compound & symmetry & case & method & remark & result & observed \\
\hline
α-quartz GeO$_2$ & - & - & PBE+D3 & - & calculated VBM–CBM gap 2.90 eV & band gap = 6.6 eV (hexagonal, quartz type) \\
AlRh$_3$ & P6$_3$/mmc & (0001) slab, 4.3 Å film & LDA & doubtful: it includes the strain energy of another functional's geometry & E$_{surf}$ 2.47 J/m^2 & - \\